- the gas-phase reaction Al(C2H5)2Cl → Al(C2H5)(CH2)Cl + CH3: a collision-limit estimate on PBE0-D3(BJ) with Lindemann falloff (remark: not checked against measurements) log10 of the upper-bound first-order rate constant (s⁻¹) at 300 °C under 100 Pa of N2 -11.8
- the gas-phase reaction CH3CHCHN(CH3)CH3 → CH3N(CH3)CHCHCH2 + H: a collision-limit estimate on ωB97M-V//PBE0-D3(BJ) with Lindemann falloff (remark: not checked against measurements) log10 of the upper-bound first-order rate constant (s⁻¹) at 300 °C under 100 Pa of N2 -15.2
- the gas-phase reaction Al(CH3O)Cl2 → Al(HCHO)Cl2 + H: a collision-limit estimate on ωB97M(2)//PBE0-D3(BJ) with Lindemann falloff (remark: not checked against measurements) log10 of the upper-bound first-order rate constant (s⁻¹) at 300 °C under 100 Pa of N2 -19.1
- gas-phase reaction Al(N(CH3)2)(CH3)2 → Al(CH3N)(CH3)2 + CH3: a collision-limit estimate on ωB97M-V//PBE0-D3(BJ) with Lindemann falloff (remark: not checked against measurements) log10 of the upper-bound first-order rate constant (s⁻¹) at 300 °C under 100 Pa of N2 -13.5
- gas-phase reaction TaF5 → TaF4 + F: a collision-limit estimate on PBE0-D3(BJ) with Lindemann falloff (remark: not checked against measurements) log10 of the upper-bound first-order rate constant (s⁻¹) at 300 °C under 100 Pa of N2 -33.7
- the gas-phase reaction MoH2Cp2 → MoH2Cp + Cp: a collision-limit estimate on CCSD(T)//PBE0-D3(BJ) with Lindemann falloff (remark: not checked against measurements; a ground state's spin is unsure; the products need a change of spin) log10 of the upper-bound first-order rate constant (s⁻¹) at 300 °C under 100 Pa of N2 -24.5
- gas-phase reaction CH3C(CH3)NH → CH3CNH + CH3: a collision-limit estimate on CCSD(T)//PBE0-D3(BJ) with Lindemann falloff (remark: not checked against measurements) log10 of the upper-bound first-order rate constant (s⁻¹) at 300 °C under 100 Pa of N2 -14.7
- gas-phase reaction AlH3 → AlH2 + H: a collision-limit estimate on ωB97M(2)//PBE0-D3(BJ) with Lindemann falloff (remark: not checked against measurements) log10 of the upper-bound first-order rate constant (s⁻¹) at 300 °C under 100 Pa of N2 -20.5
- gas-phase reaction SiCl(CH3)3 → SiCl(CH3)2 + CH3: a collision-limit estimate on ωB97M(2)//PBE0-D3(BJ) with Lindemann falloff (remark: not checked against measurements) log10 of the upper-bound first-order rate constant (s⁻¹) at 300 °C under 100 Pa of N2 -17.0
- gas-phase reaction HfCl3 → HfCl2 + Cl: a collision-limit estimate on ωB97M-V//PBE0-D3(BJ) with Lindemann falloff (remark: not checked against measurements; spin-contaminated) log10 of the upper-bound first-order rate constant (s⁻¹) at 300 °C under 100 Pa of N2 -30.4
- gas-phase reaction cyclo[C(CH3)(SiH3)CHCHCHCH] → cyclo[C(SiH3)CHCHCHCH] + CH3: a collision-limit estimate on ωB97M(2)//PBE0-D3(BJ) with Lindemann falloff (remark: not checked against measurements) log10 of the upper-bound first-order rate constant (s⁻¹) at 300 °C under 100 Pa of N2 -8.6
- the gas-phase reaction SiCl3F → SiCl2F + Cl: a collision-limit estimate on PBE0-D3(BJ) with Lindemann falloff (remark: not checked against measurements) log10 of the upper-bound first-order rate constant (s⁻¹) at 300 °C under 100 Pa of N2 -24.9